Computed values

Ba on In's site in wurtzite InN (P63mc) was studied in HSE06, where its nearest-neighbour Ba–N distance, charge state 0 equals 2.48 angstrom, its off-center displacement of Ba (charge state 0) equals 0.23 angstrom, its nearest-neighbour Ba–N distance, charge state -1 equals 2.49 angstrom and its off-center displacement of Ba (charge state -1) equals 0.09 angstrom.